| Formula | Space group | Case | Method | Remark | Result | observed |
|---|---|---|---|---|---|---|
| TiGaAl | I41/amd | (001) surface, 18.0 Å film | DFT-HSE06 | - | density of states within about 0.2 eV of the Fermi level 0.323 states/eV per atom | - |
| rock-salt LuS | Fm-3m | Cl substituting for S, 25% Cl | DFT-PBEsol | - | lattice constant a 5.310 Å; mean distance from the doped site to its 6 nearest neighbours 2.678 Å; change in volume per atom 0.185 % | - |
| Ge1 Sb2 Te4 | Pbam | - | DFT-r2SCAN | doubtful: it includes the strain energy of another functional's geometry | formation energy -0.03 eV/atom | Ge1 Sb2 Te4 (layered tetradymite-like, R-3m): formation enthalpy = -0.1172 eV/atom (298 K, silver-saturated, extrapolated from 455-505 K, EMF of galvanic cells) |
| Mn1 Pt1 Rh3 | P2₁/m | (010) face, t_film = 3.8 Å | DFT-r2SCAN | not the ground state; doubtful | work function 4.84 eV | - |
| Hf1 N5 Nb1 Zr3 | R3m | neutral O interstitial, vs. pure elements, 30 atoms/cell | MACE-MPA-0 (machine-learned potential) | - | formation energy -0.67 eV | - |
| Ga6Al4As5P3Sb2 | C2 | - | DFT-PBEsol | - | theoretical band gap 0.63 eV | - |
| D03 Fe₃Si | - | - | PBEsol+DMFT | - | largest lasting moment of a d shell in the paramagnet 2.356 μB; largest instantaneous moment of a d shell 2.618 μB | - |
| Ba1 Cr1 F8 Sr2 | P1̄ | (110) face, t_film = 7.1 Å | DFT-HSE06 | - | largest spin moment on one atom 3.293 μB | - |